DFT results

Within r²SCAN+rVV10, from the Fermi surface, Y8C3I9 [C2/m] is found to have a mean plasma energy ħω_p of 1.60 eV.
Within r²SCAN+rVV10, from the Fermi surface, Na2BaNiSi3 (sodium barium nickel silicide) [Cmcm] is found to have a mean plasma energy ħω_p of 3.06 eV.